Simulation summary

With r2SCAN+rVV10, we obtain for a free-standing (-111) film of 2 cation layers cut from monoclinic (P21/c) Hf0.5Zr0.5O2 (Hf and Zr in alternate planes, bare) (remark: not checked against measurements) an average bond length of 2-fold coordinated O at the surface with the higher vacuum level of 1.97 Å, an avg. O Bader charge (bound to 2 cations, higher-E_vac face) of -1.21 e, an average bond length of 3-fold coordinated O at the surface with the higher vacuum level of 2.15 Å, an avg. O Bader charge (bound to 3 cations, higher-E_vac face) of -1.34 e, an average bond length of 4-fold coordinated O at the surface with the higher vacuum level of 2.20 Å and an avg. O Bader charge (bound to 4 cations, higher-E_vac face) of -1.35 e.